crystal & symmetry & system & measured & theory & remark & electron effective mass m* [mₑ] \\
\hline
Pb4SSeTe2 & #12 & - & - & PBE & doubtful & 0.13 \\
AlGa$_{3}$In$_{2}$N$_{6}$ & P3m1 & - & - & r2SCAN & - & 0.13 \\
LiAg$_{2}$Cl$_{2}$Br & P3m1 & (0001)-plane biaxial strain: +1.5% & - & PBEsol & - & 0.29 \\
InPS$_{4}$ & I$\bar{4}$ & - & - & PBE & - & 0.42 \\
NbScMg$_{2}$O$_{6}$ & P4/mmm & - & - & r2SCAN & - & 0.34 \\
WMo3O8 & P-6m2 & -1% uniaxial strain along [1-100] & - & rev-vdW-DF2 & - & 0.65 \\
MgCdSSe & P3m1 & (11$\bar{2}$0)-plane biaxial strain: +1.5% & - & PBE & - & 0.16 \\
SbFeO3 & R3m & +1.5% uniaxial strain along [0001], other dimensions held & - & r²SCAN+rVV10 & - & 2.88 \\
21R-silicon carbide & R3m & - & SiC (6H, P63mc): electron mass 0.61 m_e & PBEsol & - & 0.51 \\
h-boron nitride & P6$_{3}$/mmc & -0.8% strain applied along the [11$\bar{2}$0] axis & - & revPBE & doubtful: the cell may not be fully relaxed & 0.52 \\
reidite (zirconium orthosilicate) & - & - & - & LDA & - & 3.25 \\
B$_{2}$NP & Amm2 & - & - & r²SCAN+D3(BJ) & - & 0.47 \\
Pb$_{3}$CdCs$_{4}$Br$_{12}$ & Im$\bar{3}$m & - & - & PBEsol & - & 0.28 \\
Zn$_{5}$Mg$_{3}$S$_{4}$Se$_{4}$ & Pm & - & - & PBE+D3 & - & 0.16 \\
Sc$_{2}$GaBN$_{4}$ & P3m1 & - & - & PBE & - & 0.32 \\
Ti2CaBaO6 & P4mm & lattice parameters set to BaSrTi2O6 values & - & PBE & doubtful & 0.70 \\